compound & space group & system & method & result \\
\hline
SnTiCa2Si2O10 & P-1 & 119Sn nuclear gamma resonance (NGR) spectrum & r2SCAN & Sn Mössbauer shift δ (w.r.t. CaSnO3 or SnO2) -0.03 mm/s; electric quadrupole splitting at the tin nucleus 1.21 mm/s; Vzz at the Sn nucleus -14.5 ×10²¹ V/m²; quadrupole asymmetry parameter for tin 0.22 \\
Zr3SnC & Cmcm & 119Sn Mössbauer spectrum & r2SCAN & Sn Mössbauer shift δ (w.r.t. CaSnO3 or SnO2) 1.76 mm/s; electric quadrupole splitting at the tin nucleus -1.45 mm/s; Vzz at the Sn nucleus 16.7 ×10²¹ V/m²; quadrupole asymmetry parameter for tin 0.52 \\
FeSnF4 (iron tin fluoride) & P-1 & 119Sn nuclear gamma resonance (NGR) spectrum & r2SCAN & Sn Mössbauer shift δ (w.r.t. CaSnO3 or SnO2) 3.86 mm/s; electric quadrupole splitting at the tin nucleus 1.59 mm/s; Vzz at the Sn nucleus -18.9 ×10²¹ V/m²; quadrupole asymmetry parameter for tin 0.30 \\
La2Sn2O7 (lanthanum tin oxide) & Fd-3m & 119Sn nuclear gamma resonance (NGR) spectrum & r2SCAN & Sn Mössbauer shift δ (w.r.t. CaSnO3 or SnO2) 0.13 mm/s; electric quadrupole splitting at the tin nucleus -0.45 mm/s; Vzz at the Sn nucleus 5.39 ×10²¹ V/m²; quadrupole asymmetry parameter for tin 0.00 \\
Y2Au3Al4Sn intermetallic & P-4m2 & 119Sn nuclear gamma resonance (NGR) spectrum & r2SCAN & Sn Mössbauer shift δ (w.r.t. CaSnO3 or SnO2) 1.79 mm/s; electric quadrupole splitting at the tin nucleus 1.16 mm/s; Vzz at the Sn nucleus -13.9 ×10²¹ V/m²; quadrupole asymmetry parameter for tin 0.00 \\
SnS (tin sulfide) & Fddd & 119Sn nuclear gamma resonance (NGR) spectrum & r2SCAN+rVV10 & Sn Mössbauer shift δ (w.r.t. CaSnO3 or SnO2) 3.52 mm/s; electric quadrupole splitting at the tin nucleus 1.08 mm/s; Vzz at the Sn nucleus -12.5 ×10²¹ V/m²; quadrupole asymmetry parameter for tin 0.52 \\
Au4InSn2Bi intermetallic & I4/mmm & 119Sn nuclear gamma resonance (NGR) spectrum & r2SCAN & Sn Mössbauer shift δ (w.r.t. CaSnO3 or SnO2) 2.45 mm/s; electric quadrupole splitting at the tin nucleus 0.18 mm/s; Vzz at the Sn nucleus -2.14 ×10²¹ V/m²; quadrupole asymmetry parameter for tin 0.00 \\
CaAuZn2Sn intermetallic & I4mm & 119Sn nuclear gamma resonance (NGR) spectrum & r2SCAN & Sn Mössbauer shift δ (w.r.t. CaSnO3 or SnO2) 1.90 mm/s; electric quadrupole splitting at the tin nucleus -0.40 mm/s; Vzz at the Sn nucleus 4.86 ×10²¹ V/m²; quadrupole asymmetry parameter for tin 0.00 \\
YGaSn intermetallic & P3m1 & 119Sn nuclear gamma resonance (NGR) spectrum & r2SCAN & Sn Mössbauer shift δ (w.r.t. CaSnO3 or SnO2) 1.80 mm/s; electric quadrupole splitting at the tin nucleus 0.24 mm/s; Vzz at the Sn nucleus -2.85 ×10²¹ V/m²; quadrupole asymmetry parameter for tin 0.00 \\
SnTe5 (tin telluride) & C2/m & 119Sn nuclear gamma resonance (NGR) spectrum & r2SCAN+rVV10 & Sn Mössbauer shift δ (w.r.t. CaSnO3 or SnO2) 1.89 mm/s; electric quadrupole splitting at the tin nucleus -0.07 mm/s; Vzz at the Sn nucleus 0.89 ×10²¹ V/m²; quadrupole asymmetry parameter for tin 0.21 \\
Tl4SnSe4 (thallium tin selenide) & P21/c & 119Sn nuclear gamma resonance (NGR) spectrum & r2SCAN+rVV10 & Sn Mössbauer shift δ (w.r.t. CaSnO3 or SnO2) 1.57 mm/s; electric quadrupole splitting at the tin nucleus 0.13 mm/s; Vzz at the Sn nucleus -1.36 ×10²¹ V/m²; quadrupole asymmetry parameter for tin 0.83 \\
Pd7SnBi2As2 (palladium tin bismuth arsenide) & I4/mmm & 119Sn nuclear gamma resonance (NGR) spectrum & r2SCAN & Sn Mössbauer shift δ (w.r.t. CaSnO3 or SnO2) 1.66 mm/s; electric quadrupole splitting at the tin nucleus -0.14 mm/s; Vzz at the Sn nucleus 1.73 ×10²¹ V/m²; quadrupole asymmetry parameter for tin 0.09 \\
V6GaSn intermetallic & Amm2 & 119Sn nuclear gamma resonance (NGR) spectrum & r2SCAN & Sn Mössbauer shift δ (w.r.t. CaSnO3 or SnO2) 1.47 mm/s; electric quadrupole splitting at the tin nucleus 0.03 mm/s; Vzz at the Sn nucleus -0.37 ×10²¹ V/m²; quadrupole asymmetry parameter for tin 0.52 \\
Zr6GaSn intermetallic & Pm-3 & 119Sn nuclear gamma resonance (NGR) spectrum & r2SCAN & Sn Mössbauer shift δ (w.r.t. CaSnO3 or SnO2) 1.53 mm/s; electric quadrupole splitting at the tin nucleus 0.00 mm/s \\
Ba2SnP2 (barium tin phosphide) & P21/c & 119Sn nuclear gamma resonance (NGR) spectrum & r2SCAN+rVV10 & Sn Mössbauer shift δ (w.r.t. CaSnO3 or SnO2) 2.06 mm/s; electric quadrupole splitting at the tin nucleus -1.77 mm/s; Vzz at the Sn nucleus 20.5 ×10²¹ V/m²; quadrupole asymmetry parameter for tin 0.50 \\
Lu2Au2Sn & P42/mnm & 119Sn Mössbauer spectrum & r2SCAN & Sn Mössbauer shift δ (w.r.t. CaSnO3 or SnO2) 1.93 mm/s; electric quadrupole splitting at the tin nucleus -0.34 mm/s; Vzz at the Sn nucleus 4.11 ×10²¹ V/m²; quadrupole asymmetry parameter for tin 0.00 \\
NaSnP (sodium tin phosphide) & P63mc & 119Sn nuclear gamma resonance (NGR) spectrum & r2SCAN+rVV10 & Sn Mössbauer shift δ (w.r.t. CaSnO3 or SnO2) 2.25 mm/s; electric quadrupole splitting at the tin nucleus 1.44 mm/s; Vzz at the Sn nucleus -17.3 ×10²¹ V/m²; quadrupole asymmetry parameter for tin 0.00 \\
BaAg3Sn intermetallic & Imma & 119Sn nuclear gamma resonance (NGR) spectrum & r2SCAN & Sn Mössbauer shift δ (w.r.t. CaSnO3 or SnO2) 1.85 mm/s; electric quadrupole splitting at the tin nucleus 0.67 mm/s; Vzz at the Sn nucleus 7.01 ×10²¹ V/m²; quadrupole asymmetry parameter for tin 0.98 \\
ScCo2Sn & Fm-3m & 119Sn Mössbauer spectrum & r2SCAN & Sn Mössbauer shift δ (w.r.t. CaSnO3 or SnO2) 1.26 mm/s; electric quadrupole splitting at the tin nucleus 0.10 mm/s; Vzz at the Sn nucleus -1.21 ×10²¹ V/m²; quadrupole asymmetry parameter for tin 0.00 \\
Ag6SnF12 & R-3 & 119Sn Mössbauer spectrum & r2SCAN & Sn Mössbauer shift δ (w.r.t. CaSnO3 or SnO2) -0.21 mm/s; electric quadrupole splitting at the tin nucleus -0.16 mm/s; Vzz at the Sn nucleus 1.88 ×10²¹ V/m²; quadrupole asymmetry parameter for tin 0.00 \\
BaZn2SnBi intermetallic & P4/nmm & 119Sn nuclear gamma resonance (NGR) spectrum & r2SCAN+rVV10 & Sn Mössbauer shift δ (w.r.t. CaSnO3 or SnO2) 1.79 mm/s; electric quadrupole splitting at the tin nucleus -0.04 mm/s; Vzz at the Sn nucleus 0.49 ×10²¹ V/m²; quadrupole asymmetry parameter for tin 0.00 \\
AgSnTeS4 & Imma & 119Sn Mössbauer spectrum & r2SCAN & Sn Mössbauer shift δ (w.r.t. CaSnO3 or SnO2) 2.24 mm/s; electric quadrupole splitting at the tin nucleus 0.15 mm/s; Vzz at the Sn nucleus -1.63 ×10²¹ V/m²; quadrupole asymmetry parameter for tin 0.91 \\
SrPd2InSn & P4/nmm & 119Sn Mössbauer spectrum & r2SCAN & Sn Mössbauer shift δ (w.r.t. CaSnO3 or SnO2) 1.82 mm/s; electric quadrupole splitting at the tin nucleus 0.02 mm/s; Vzz at the Sn nucleus -0.29 ×10²¹ V/m²; quadrupole asymmetry parameter for tin 0.00 \\
Sc2Hf2Sn2N & I4/mmm & 119Sn Mössbauer spectrum & r2SCAN & Sn Mössbauer shift δ (w.r.t. CaSnO3 or SnO2) 1.74 mm/s; electric quadrupole splitting at the tin nucleus 0.35 mm/s; Vzz at the Sn nucleus -4.28 ×10²¹ V/m²; quadrupole asymmetry parameter for tin 0.00 \\
CsErSnI6 (cesium erbium tin iodide) & P312 & 119Sn nuclear gamma resonance (NGR) spectrum & r2SCAN+rVV10 & Sn Mössbauer shift δ (w.r.t. CaSnO3 or SnO2) 4.03 mm/s; electric quadrupole splitting at the tin nucleus 0.05 mm/s; Vzz at the Sn nucleus -0.63 ×10²¹ V/m²; quadrupole asymmetry parameter for tin 0.00 \\
SrAgSn & Imm2 & 119Sn Mössbauer spectrum & r2SCAN & Sn Mössbauer shift δ (w.r.t. CaSnO3 or SnO2) 1.91 mm/s; electric quadrupole splitting at the tin nucleus -1.45 mm/s; Vzz at the Sn nucleus 17.4 ×10²¹ V/m²; quadrupole asymmetry parameter for tin 0.00 \\
Pd12Cu3Sn & P4/mmm & 119Sn Mössbauer spectrum & r2SCAN & Sn Mössbauer shift δ (w.r.t. CaSnO3 or SnO2) 1.52 mm/s; electric quadrupole splitting at the tin nucleus 0.12 mm/s; Vzz at the Sn nucleus -1.45 ×10²¹ V/m²; quadrupole asymmetry parameter for tin 0.00 \\
K2MnSnI6 (potassium manganese tin iodide) & R-3 & 119Sn nuclear gamma resonance (NGR) spectrum & r2SCAN+rVV10 & Sn Mössbauer shift δ (w.r.t. CaSnO3 or SnO2) 3.99 mm/s; electric quadrupole splitting at the tin nucleus -0.10 mm/s; Vzz at the Sn nucleus 1.19 ×10²¹ V/m²; quadrupole asymmetry parameter for tin 0.17 \\
Sc4Ru2PtSn intermetallic & R-3m & 119Sn nuclear gamma resonance (NGR) spectrum & r2SCAN & Sn Mössbauer shift δ (w.r.t. CaSnO3 or SnO2) 1.75 mm/s; electric quadrupole splitting at the tin nucleus -0.02 mm/s; Vzz at the Sn nucleus 0.184 ×10²¹ V/m²; quadrupole asymmetry parameter for tin 0.00 \\
Pt15Zn4Sn intermetallic & P4/mmm & 119Sn nuclear gamma resonance (NGR) spectrum & r2SCAN & Sn Mössbauer shift δ (w.r.t. CaSnO3 or SnO2) 1.47 mm/s; electric quadrupole splitting at the tin nucleus -0.21 mm/s; Vzz at the Sn nucleus 2.51 ×10²¹ V/m²; quadrupole asymmetry parameter for tin 0.00 \\
BaCuSn2Se4 & Cmcm & 119Sn Mössbauer spectrum & r2SCAN+rVV10 & Sn Mössbauer shift δ (w.r.t. CaSnO3 or SnO2) 3.31 mm/s; electric quadrupole splitting at the tin nucleus 0.24 mm/s; Vzz at the Sn nucleus -2.75 ×10²¹ V/m²; quadrupole asymmetry parameter for tin 0.48 \\
Ba2In3Al4Sn intermetallic & P-4m2 & 119Sn nuclear gamma resonance (NGR) spectrum & r2SCAN & Sn Mössbauer shift δ (w.r.t. CaSnO3 or SnO2) 2.23 mm/s; electric quadrupole splitting at the tin nucleus 1.20 mm/s; Vzz at the Sn nucleus -14.5 ×10²¹ V/m²; quadrupole asymmetry parameter for tin 0.00 \\